First-principles data

When PbCdTi₂ (No. 47) is calculated with r2SCAN+rVV10 (remark: without LO-TO splitting), the highest Γ-point phonon frequency is 231 cm^-1. We ran AM05 on K2TaSbO6 (R-3) (on the lattice of Ag2TaSbO6) and found that its calculated min. direct gap is 2.688 eV. We ran WC on ordered Zr₀.₅Ti₀.₅Si (No. 26) (+2.4% biaxial strain in the (001) plane) and found that its electronic density of states near the Fermi level (within about 0.2 eV) is 0.307 states/eV per atom. When Sb₃B₄N₇ (No. 8) (at 2 GPa) is calculated with LAK, the electron effective mass m* is 0.29 m_0. We ran WC on Ti3PtGe4 (Pm) and found that its electronic density of states near the Fermi level (within about 0.2 eV) is 0.509 states/eV per atom. We ran MACE-MPA-0 (machine-learned potential) on SnSi₂CGe₂ (No. 44) (+1.2% biaxial strain in the (100) plane) and found that its volume per atom is 19.8 Å^3/atom. We ran PBEsol on CoNiSi4 (P4/mmm) and found that its electronic density of states near the Fermi level (within about 0.4 eV) is 0.201 states/eV per atom. When TiHI (No. 194) is calculated with SevenNet-0 (machine-learned potential) (remark: without LO-TO splitting), the highest Γ-point phonon frequency is 2576 cm^-1. We ran PBEsol on OsSi (No. 221) (+3% shear strain between [110] and [001]) and found that its lowest q = 0 optical phonon frequency ν_opt (minus sign if imaginary) is 211.3 cm^-1. We ran r2SCAN on AlBNAs (No. 160) (-1.5% biaxial strain in the (0001) plane) and found that its total energy per atom referenced to zero strain is 7.641 meV/atom and its mean biaxial stress (tension positive) is -6.729 GPa. When CuCo2AlO4 (C2/m) (-0.75% biaxial strain in the (001) plane) is calculated with PBE, the electronic density of states near the Fermi level (within about 0.2 eV) is 0.343 states/eV per atom, the total energy per atom referenced to zero strain is 1.198 meV/atom and the mean biaxial stress (tension positive) is -2.495 GPa. When IrCo7Si4 (Pmm2) is calculated with PBEsol, the calculated energy band gap is 0.00 eV. When a sheet of Ga₆Te₃Se₂S (+6% uniaxial strain along a shortest lattice vector, other dimensions held) is calculated with PBE (remark: doubtful), the electron affinity χ is 4.79 eV. When IrPtGeSi (No. 31) is calculated with MACE-MPA-0 (machine-learned potential), the volume per atom is 15.5 Å^3/atom. We ran rVV10 on rock-salt TiC and found that its electronic density of states near the Fermi level (within about 0.2 eV) is 0.152 states/eV per atom, its average Fermi velocity is 5.595 10⁵ m/s, its isotropic shear modulus μ (Hill approximation) is 174.3 GPa, its E_Hill is 423.2 GPa, its C11 is 500.2 GPa and its C12 is 119.8 GPa. In the lab, it shows a shear modulus of 186 GPa (single crystal, 298 K), a Young's modulus of 462 GPa (298 K), a C11 of 500 GPa (cubic, single crystal, 298 K) and a C12 of 113 GPa (NaCl structure). We ran PBE on ZrSnSr₂O₆ (No. 225) and found that its ΔHf is -2.77 eV/atom. When wurtzite GaAs (P63mc) (on the lattice of AlAs) is calculated with MACE-MPA-0 (machine-learned potential), the bulk modulus B0 is 70 GPa. In the lab, unstrained GaAs (F-43m) shows a bulk modulus of 74.66 GPa (298 K, isothermal). When MnBaSb₂ (No. 139) (-0.75% uniaxial strain along [001]) is calculated with r2SCAN+rVV10, the net magnetization is 0.00 Bohr magnetons per atom. When a sheet of SnHfS₂Se₂ (-1.5% uniaxial strain in its plane, at right angles to a shortest lattice vector) is calculated with PBE (remark: doubtful), the work function is 5.88 eV. When Al₄Ba (No. 139) (at 2 GPa) is calculated with PET-OMat-S (machine-learned potential), the lowest q = 0 optical phonon frequency ν_opt (minus sign if imaginary) is 81.63 cm^-1. We ran MACE-MPA-0+D3(BJ) (machine-learned potential) on rutile SnO₂ (remark: without LO-TO splitting) and found that its highest Γ-point phonon frequency is 727 cm^-1. When it is measured, the highest zone-centre phonon is 782 cm⁻¹ (rutile, single crystal, B2g). When Hf3ZrS6Se2 (Pm) is calculated with optB86b-vdW, the electron effective mass m* is 0.47 m_0. We ran PBEsol on ordered Hf₀.₅Ti₀.₅O₂ (No. 119) (+2% biaxial strain in the (001) plane) and found that its a is 3.956 Å, its c-axis lattice parameter is 9.774 Å, its theoretical density is 6.305 g cm⁻³, its mean nearest-neighbour (NN) spacing is 1.985 Å, its minimum first-shell distance around O is 1.954 Å and its maximum first-shell bond length around oxygen is 2.110 Å. Experimentally, unstrained Hf0.5Ti0.5O2 (Pbcn) has a density of 7.21 g/cm³. We ran PBEsol on ordered Hg₀.₂₅Zn₀.₇₅Te (No. 156) (-1.5% biaxial strain in the (11-20) plane) and found that its calculated min. direct gap is 0.410 eV.